Simulation summary

Formula & Symmetry & Case & Theory & Remark & Result \\
\hline
Al$_2$Ti & Cmmm, no. 65 & chemical (antisite) disorder, LRO parameter 0.74, ordered = 1, random = 0 & LDA on PBEsol geometries & run without spin, though such a defect may be magnetic & DOS at E$_F$ 0.62 states/(eV atom); energy per atom relative to the perfect crystal 0.109 eV atom⁻¹ \\
Mo & Im$\bar{3}$m, no. 229 & unsupported (111) film with a thickness of 1.82 nm, made, 20-atomic-layer-thick film & r2SCAN & - & DOS at E$_F$ 0.515 states/(eV atom) \\
ZrN & Fm$\bar{3}$m, no. 225 & random distribution of nitrogen vacancies, N-site fraction 24%, overall site fraction 12.0/100 & r²SCAN on PBEsol geometries & - & DOS at E$_F$ 0.39 states/(eV atom) \\
Al$_3$V & I4/mmm, no. 139 & randomly distributed substitutional Al on V sites, tetragonal D022, V-site defect fraction 25%, equivalent to 6.2 in every 100 lattice sites & PBEsol & - & DOS at E$_F$ 0.37 states/(eV atom) \\
Pd2Si & P-62m & free-standing 1.12 nm thick (10-10) film, 14 atomic layers, both faces Pd-terminated and cut 0.34 Å above the next Si layer & PBEsol on rescaled r²SCAN geometries & - & DOS at E$_F$ 0.239 states/(eV atom) \\
Ta & Im$\bar{3}$m, no. 229 & unsupported (110) film with a thickness of 1.87 nm, made, 8-atomic-layer-thick film & RPBE on rescaled r²SCAN geometries & - & DOS at E$_F$ 1.34 states/(eV atom) \\
W & Im-3m & free-standing 3.02 nm thick (111) film, 33 atomic layers & RPBE on rescaled r²SCAN geometries & - & DOS at E$_F$ 0.448 states/(eV atom) \\
MoP & P$\bar{6}$m2, no. 187 & unsupported (11$\bar{2}$0) film with a thickness of 1.78 nm, made, 11-atomic-layer-thick film & PBEsol on rescaled r²SCAN geometries & functionals differ widely on its moments & DOS at E$_F$ 0.793 states/(eV atom) \\
Ir & Fm-3m & free-standing 2.31 nm thick (100) film, 12 atomic layers & PBEsol + non-self-consistent spin-orbit coupling on rescaled r²SCAN geometries & - & DOS at E$_F$ 1.02 states/(eV atom) \\
Rh & Fm$\bar{3}$m, no. 225 & free-standing [110] NW (diameter 0.81 nm), periodic cell containing 10 atoms & PBEsol on rescaled r²SCAN geometries & functionals differ widely on its moments & DOS at E$_F$ 2.01 states/(eV atom) \\
CaSi & Cmcm, no. 63 & random distribution of silicon vacancies, Si-site fraction 12%, overall site fraction 6.2/100 & LDA on PBEsol geometries & - & DOS at E$_F$ 0.47 states/(eV atom) \\
CoAl & Pm-3m & free-standing 1.2 nm thick (110) film, 6 atomic layers, with 8.9 H atoms/nm² adsorbed in an ordered layer on the top face & r²SCAN on rescaled PBEsol geometries & - & electronic density of states D(E$_F$) per atom of the conducting material 0.487 states/(eV atom) \\
IrAl & Pm-3m & randomly placed Al vacancies, 11.8 per 100 lattice sites, or 24% of the Al sites & LDA on PBEsol geometries & - & DOS at E$_F$ 0.50 states/(eV atom) \\
Al3Sc & Pm-3m & randomly placed interstitial O atoms, 2.9 per 100 lattice sites & PBEsol & - & DOS at E$_F$ 0.34 states/(eV atom) \\
CuAl$_2$ & I4/mcm, no. 140 & random distribution of copper vacancies, Cu-site fraction 19%, overall site fraction 6.2/100 & PBEsol & - & DOS at E$_F$ 0.37 states/(eV atom) \\
RhSi & P2$_1$3, no. 198 & unsupported (111) film with a thickness of 1.08 nm, made, asymmetric slab of 16 atomic layers, Rh-terminated top surface cut 0.81 Å above the next Si layer & PBEsol + non-self-consistent spin-orbit coupling on rescaled r²SCAN geometries & - & DOS at E$_F$ 0.537 states/(eV atom) \\